Simulation summary

We ran r2SCAN meta-GGA on LaAsO in P21/m and found that its density of states at the Fermi level is 0.14 per eV per atom.
We ran r2SCAN meta-GGA on Na2PbP4O12 in P4/nbm and found that its cell volume per atom is 12.9 Å^3/atom.
When Na2InPuF8 in Pmmm is calculated with r2SCAN meta-GGA, the net magnetic moment μ is 0.42 Bohr magnetons per atom.
We ran r2SCAN meta-GGA on C15 CaPd2 in Fd-3m and found that its bulk elastic modulus is 105 GPa.
We ran r2SCAN meta-GGA on HfRhSi2 in Pnma and found that its real relative permittivity (n² − k²) at 633 nm is 20 and its imaginary part of the dielectric constant at a wavelength of 633 nm is 18.
We ran r2SCAN meta-GGA on Zr2Ta4In3C3 in C2/c and found that its principal component of the electric field gradient at the zirconium site is 3.87 ×10²¹ V/m², its Zr quadrupolar asymmetry parameter η_Q is 0.47, its size of the Zr NMR quadrupolar coupling C_Q is 16.5 MHz and its max. NQR freq. (Zr) is 4.75 MHz.
When RhPt6Cu2 in P42/mnm is calculated with r2SCAN meta-GGA, the average QTAIM atomic volume of Rh is 13.7 Å^3, the average QTAIM atomic volume of Pt is 15.9 Å^3 and the average QTAIM atomic volume of Cu is 10.0 Å^3.
When LiHgPu2O8 in Cmmm is calculated with r2SCAN meta-GGA, the electron effective mass along c is 0.20 m0 and the electron effective mass along b is 37 m0.